Computed values

| formula | space group | system | theory | remark | result |
|---|---|---|---|---|---|
| monoclinic P21/c Hf0.5Zr0.5O2 co-doped with Ca (6.25%) and W (6.25%) on the cation sublattice | - | 0 GPa, Hf14Zr14Ca2W2O64 quasirandom supercell, single configuration | PBEsol | not checked against measurements | shortest axis of the pseudocubic unit cell 5.121 Å; intermediate pseudocubic lattice parameter 5.198 Å; length of the longest pseudocubic cell edge 5.282 Å |
| ZrN | Fm-3m | Ti migration by the vacancy mechanism, on Zr's site, paired with a vacancy of Zr | r2SCAN | not checked against measurements | vacancy–solute binding energy, positive for attraction 0.09 eV |